DFT results

crystal  space group  case  functional  remark  result
Pr2CuO4  I4/mmm, #139  -  DFT-HSE06  -  theoretical band-gap energy 0.00 eV
CaPtGa5  P4/mmm, #123  Zn substitutional on Ga (12-fold site), site fraction 1/20  DFT-PBEsol  -  energy of substitution 0.23 eV
Ti2NiPtGe2  P-4m2, #115  -  vdW-DF3-opt2  -  G_VRH 71.03 GPa; Young's modulus (Voigt–Reuss–Hill average) 185.0 GPa; Poisson's ratio νH in the Hill approximation 0.302; polycrystalline P-wave velocity 5.438 km/s; vt (polycrystal) 2.895 km/s; elastic Debye temperature θD 380.9 K
TiMoMn4  F-43m, #216  Cd substitutional on Mn, site fraction 1/16  MS-PBEl  -  density of states within about 0.4 eV of the Fermi energy 1.250 states/eV per atom
alpha-Ta2C  P-3m1  Ru substituting for Ta, 1 in 18  DFT-PBEsol  -  energy of substitution 1.61 eV
MgLaSc2Pd4  R-3m, #166  -  DFT-PBEsol  -  lowest zone-center optical phonon frequency (negative if imaginary) 63.56 cm⁻¹
Sc2CuSe  P21/m, #11  S substitutional on Se, site fraction 1/8  BEEF-vdW  doubtful: it includes the strain energy of another functional's geometry  energy of substitution -0.67 eV
Pt5GaAs  P4/mmm, #123  neutral As vacancy, supercell size: 28 atoms  DFT-r2SCAN  -  mean outward relaxation of the nearest neighbours around the defect -0.090 Å; largest host-atom relaxation distance 0.100 Å